First-principles data

## adsorbate-free Al(100), recoil ejection of Al from the surface, outward impulse perpendicular to the surface on the uppermost Al atom with 8 Al–Al bonds to the slab, recoil energy 4.473 eV, 0 K cell of area 1.27 nm², single simulation
r2SCAN molecular dynamics results
rise of the Al (at 9.34 fs): 0.52 Å
rise of the Al (at 19.43 fs): 1.06 Å
rise of the Al (at 28.42 fs): 1.51 Å
rise of the Al (at 40.16 fs): 2.04 Å
rise of the Al (at 53.35 fs): 2.58 Å
rise of the Al (at 65.9 fs): 3.02 Å